Calculated properties

r2SCAN gives orthorhombic PdRb<sub>2</sub>Se<sub>2</sub> in #71 a r2SCAN-calculated ε<sub>inf</sub> of 5.71.